Computed values

At the DFT-PBEsol level, a (100) slab of MgSiO₃ (magnesium metasilicate) (ca. 12 Å thick, in the ordered crystal's own setting, outermost O sites occupied by Se) shows a mean nearest-neighbour distance of 1.764 Å, a vertical height h between the lowest and highest atoms of 13.54 Å and a shortest interatomic distance between a substituted site and the remainder of the film of 2.195 Å. At the DFT-r2SCAN level, a (001) slab of orthorhombic CsI₃ (cesium triiodide) (Pnma) (15.1-Å-thick slab) shows a mean nearest-neighbour distance of 3.152 Å, a z_max − z_min of the slab's atomic positions of 15.15 Å and a smallest interatomic separation of 2.826 Å. At the DFT-PBEsol level, a (001)-oriented monoclinic FeCoSi₄ surface (C2/m) (6.4-Å-thick slab) (remark: doubtful) shows a mean nearest-neighbour distance of 2.288 Å, a z_max − z_min of the slab's atomic positions of 5.219 Å and a smallest interatomic separation of 2.254 Å. According to DFT-PBE, the (11-20) surface of Ga3SbAs2 (P3m1) (8.4 Å film) has a mean nearest-neighbour distance of 2.506 Å, a z_max − z_min of the slab's atomic positions of 7.276 Å and a smallest interatomic separation of 2.459 Å. According to PBE+D3(BJ), a free-standing 2D crystal of monoclinic Bi₃SbTe₆ (Pm) (thickness of 2 layers) has a mean nearest-neighbour distance of 3.061 Å, a vertical height h between the lowest and highest atoms of 17.68 Å and a mean interlayer spacing ⟨d⟩ of 10.14 Å. According to DFT-PBE, a (010)-oriented monoclinic Sn₃Te₂ surface (P2₁/m) (8.1-Å-thick slab) has a mean nearest-neighbour distance of 2.912 Å, a z_max − z_min of the slab's atomic positions of 6.271 Å and a smallest interatomic separation of 2.858 Å. At the DFT-PBEsol level, a (11-20)-oriented rhombohedral Pb₂SnCd₂S₅ surface (R3m) (4.0-Å-thick slab) shows a mean nearest-neighbour distance of 2.562 Å, a z_max − z_min of the slab's atomic positions of 2.229 Å and a smallest interatomic separation of 2.513 Å. At the DFT-PBEsol level, a free-standing 2D crystal of Zr₃Se₄S₂ shows a mean nearest-neighbour distance of 2.603 Å, a vertical height h between the lowest and highest atoms of 3.203 Å, a lattice constant a of 6.416 Å, a unit-cell edge length b of 11.11 Å, an average distance d_avg from Se to the 3 nearest atoms of 2.680 Å and an average distance d_avg from S to the 3 nearest atoms of 2.543 Å. At the r²SCAN+D3(BJ) level, a free-standing 2D crystal of trigonal VSe₂ (vanadium diselenide) (P-3m1) (1 ML) shows a mean nearest-neighbour distance of 2.472 Å, a vertical height h between the lowest and highest atoms of 3.116 Å and a lattice constant a of 3.323 Å. At the DFT-PBE level, a (010)-oriented monoclinic Pt₃Se₂Te₄ surface (Cm) (7.9-Å-thick slab) shows a mean nearest-neighbour distance of 2.559 Å, a z_max − z_min of the slab's atomic positions of 6.282 Å and a smallest interatomic separation of 2.404 Å. At the DFT (LDA) level, a (001)-oriented C54 titanium disilicide surface (Fddd) (8.5-Å-thick slab) shows a mean nearest-neighbour distance of 2.487 Å, a z_max − z_min of the slab's atomic positions of 6.350 Å and a smallest interatomic separation of 2.465 Å. At the DFT-PBEsol level, a (11-20)-oriented rhombohedral ordered ZnS₀.₅Se₀.₅ surface (R3m) (5.8-Å-thick slab) shows a mean nearest-neighbour distance of 2.302 Å, a z_max − z_min of the slab's atomic positions of 4.321 Å and a smallest interatomic separation of 2.248 Å. According to DFT (LDA), a (010)-oriented monoclinic ordered NiGe₀.₅Si₀.₅ surface (P2₁/m) (5.0-Å-thick slab) has a mean nearest-neighbour distance of 2.241 Å, a z_max − z_min of the slab's atomic positions of 3.420 Å and a smallest interatomic separation of 2.215 Å. At the DFT-PBEsol level, a (110)-oriented tetragonal TiVMnCo surface (P4mm) (8.2-Å-thick slab) shows a mean nearest-neighbour distance of 2.373 Å, a z_max − z_min of the slab's atomic positions of 6.409 Å and a smallest interatomic separation of 2.252 Å. At the DFT-PBEsol level, the (11-20) surface of CsBiF6 (R-3) (4.0 Å film) shows a mean nearest-neighbour distance of 2.132 Å, a z_max − z_min of the slab's atomic positions of 2.974 Å and a smallest interatomic separation of 2.007 Å. At the DFT-PBE level, a free-standing 2D crystal of Sn₂H (Cl substituted for the outermost H atoms) shows a mean nearest-neighbour distance of 2.524 Å, a vertical height h between the lowest and highest atoms of 11.04 Å and a shortest interatomic distance between a substituted site and the remainder of the film of 2.353 Å.